Calculated properties

## HoAgPb (No. 186), (101̄2) surface, Ag termination above Pb
r²SCAN results
work function Φ: 3.87 eV

## ScMnFe (No. 74), (1 0 1) surface, MnFe₂ termination above Sc
r²SCAN results
work function Φ: 4.21 eV